Calculated properties

Si0.5Ge0.5(100)-(2×1) with one F per dimer atom, etch step F2(g) → F (on a further Ge) + F (on its neighbour Ge and a further Ge), with the surface's Ge-Ge parted (the first reaction of F2 near the Si-Ge back bond of (*Ge)2SiF2; once the site has reacted with 1 F2), near the site: one Ge atom starts bonded to Si at 2.37, Ge at 2.43, Ge at 2.44, Ge at 2.44 Å, 1.22 nm² cell by transition-state theory on HSE06-D3(BJ)//r2SCAN+rVV10 (remark: r2SCAN+rVV10 missed its lab check on barriers; another bond may react more easily; one random arrangement of the alloy) => log10 r (r in s⁻¹ per free site) from the gas phase at 1 Torr, 25 °C 2.0, log10 r (r in s⁻¹ per free site) from the gas phase at 1 Torr, 250 °C 2.6, log10 r (r in s⁻¹ per free site) from the gas phase at 1 Torr, 600 °C 3.0
amorphous multicomponent oxide with In, Ga and Zn cations in a mole ratio of 4:1:1, O atom (bonded to 3 In and 1 Ga; 3.92 Å from the defect) at an O vacancy with one H 4.1 Å away (charge -1; as H on metal; the missing O was bonded to 3 In and 1 Ga; the metals nearest to the vacant site are In at 1.6 Å, In at 1.7 Å, In at 2.5 Å, In at 3.3 Å and In at 3.4 Å) by LAK on r2SCAN geometries (remark: such values missed their lab check; a learned potential made the glass; it may ionize in a larger cell; metals trap two of the electrons, and in HSE06 such forms are almost never as stable as charge +1) => ¹⁷O NMR quadrupolar coupling parameter C_Q 3.54 MHz
a-HfO2/a-Al2O3 stack, O atom (bonded to 4 Al at 1.84 to 1.90 Å; 4.4 Å from the defect's centre; 3.5 Å into the amorphous Al2O3 from the interface) at an O vacancy (charge +2; 5.1 Å into the amorphous Al2O3 from the interface) in a stack by PBEsol ΔSCF on HSE06 geometries (remark: atoms' shifts narrowly missed their lab check; one small model of the interface; includes a wider rearrangement of the stack) => O 1s binding energy shift relative to the average inside the defect-free amorphous Al2O3 1.97 eV, initial-state term of the O 1s XPS chemical shift, measured from the mean peak position within the amorphous Al2O3 layer of the model without the defect 1.80 eV, O 1s binding energy shift arising from final-state effects, relative to the average line inside the amorphous Al2O3 in the absence of the defect 0.17 eV
baddeleyite-type hafnium oxide, missing oxygen atom adjacent to a silicon substitutional on hafnium (VO–SiHf), oxygen site having 3 hafnium neighbours, mean distance 2.08 Å, excess of spin-up over spin-down worth 0 μB at charge -2 and 1 μB at charge -3, charge -2 relaxed to a metastable form by r²SCAN (remark: it has rearranged away from the named sites; one charge is never the lowest (negative U); such values missed their lab check) => reorganisation energy λ for q = -2, starting at the q = -3 equilibrium geometry 1.09 eV, S (q = -2, from the q = -3 geometry) 26, effective harmonic phonon energy of the q = -2 potential energy curve in the -2/-3 configuration coordinate diagram 35 meV, effective harmonic phonon energy of the q = -3 potential energy curve in the -2/-3 configuration coordinate diagram 31 meV